Calculated properties

With DFT (LDA), we obtain for a neutral arsenic antisite on the antimony site (AsSb) in LaYAsSb (space group R3m, No. 160) (28-atom cell, from the pure elements) (remark: doubtful: it includes the strain energy of another functional's geometry) a defect formation energy of -0.29 eV.

With r²SCAN+SOC, we obtain for a neutral Zn vacancy (site 3 of 4) in Ta3MoZn8 (space group P3m1) (36-atom cell, from the pure elements) (remark: doubtful: it includes the strain energy of another functional's geometry) a defect formation energy of 2.03 eV.

With DFT-HSE06, we obtain for a neutral missing silicon atom (VSi) (site 6 of 6) in Sn2Si6C5Ge3 (space group Pm, No. 6) (32-atom cell, from the pure elements) (remark: doubtful: it includes the strain energy of another functional's geometry) a defect formation energy of 0.57 eV.

With r²SCAN+rVV10, we obtain for a neutral silicon antisite on the tellurium site (SiTe) in TaSiTe (space group P4/nmm, No. 129) (24-atom cell, from the pure elements) a defect formation energy of 1.47 eV.